{"formula": "ordered CoAlSi0.5Ge0.5", "sg": "Imma", "xc": "r2SCAN", "mean separation ⟨d⟩ between silicon and its 10 closest neighbors [angstrom]": 2.574}
{"formula": "MgMnPt2", "sg": "Pmmm", "xc": "LDA", "density of states within about 0.4 eV of the Fermi energy [states/eV per atom]": 0.414, "largest atomic spin magnetic moment [μB]": 3.749}
{"formula": "ordered AlTe0.25Se0.75At", "sg": "P1", "xc": "HISS", "remark": "doubtful: it includes the strain energy of another functional's geometry", "formation energy referenced to the C2/m phases of AlSeAt and AlTeAt [meV per atom]": 4.007}
{"formula": "Tl2ICl", "sg": "Amm2", "case": "+1% biaxial strain in the (001) plane, other dimensions held", "xc": "LDA", "total energy per atom referenced to zero strain [meV per atom]": 1.283, "mean in-plane stress (negative in compression) [GPa]": 0.629}
{"formula": "In2BiSbSe4", "sg": "P2/m", "case": "+1.6% biaxial strain in the (001) plane", "xc": "r2SCAN", "lattice constant a [angstrom]": 7.462, "b lattice parameter [angstrom]": 4.306, "c [angstrom]": 7.438, "density ρ [g/cm^3]": 6.458, "average nearest-neighbor distance [angstrom]": 2.999, "shortest center-to-vertex distance in the Bi coordination polyhedron [angstrom]": 2.992}
{"formula": "SrAg", "sg": "R-3m", "xc": "vdW-DF3-opt2", "formation energy [eV per atom]": -0.23}
{"formula": "SnPb2CGe2", "sg": "I-4m2", "xc": "PBEsol", "bulk modulus B [GPa]": 56}
{"formula": "BaGeP2", "sg": "I-42d", "xc": "SevenNet-0 (machine-learned potential)", "lowest optical phonon frequency at Γ (imaginary shown as negative) [cm^-1]": 42.72}
{"formula": "Cu7Te", "sg": "Fm-3m", "xc": "PBEsol", "remark": "without LO-TO splitting", "ω_max(Γ) [cm^-1]": 236}
{"formula": "ordered Mg1.5Zn0.5SnO4", "sg": "R-3m", "xc": "HSE06", "theoretical Eg (direct) [eV]": 3.108}
{"formula": "WPt3In2", "sg": "P4/mmm", "xc": "HSEsol", "mean atomic volume [A^3/atom]": 16.3}
{"formula": "Hg2GeSiAs4", "sg": "I-4", "xc": "r2SCAN0", "mean atomic volume [A^3/atom]": 24.1}
{"formula": "Sc5Nb2O12", "sg": "C2/m", "case": "-1% biaxial strain in the (100) plane", "xc": "r2SCAN", "density of states within about 0.4 eV of the Fermi energy [states/eV per atom]": 0.058, "total energy per atom referenced to zero strain [meV per atom]": 1.976, "mean in-plane stress (negative in compression) [GPa]": -2.832}
{"formula": "Au2Pd3In", "sg": "P-6m2", "xc": "PBEsol", "mean atomic volume [A^3/atom]": 16.6}
{"formula": "Ag2InGaF6", "sg": "C2/m", "xc": "HSE06", "mean atomic volume [A^3/atom]": 15.3}
{"formula": "InMnVBr6", "sg": "P312", "xc": "LDA", "mean atomic volume [A^3/atom]": 27.5}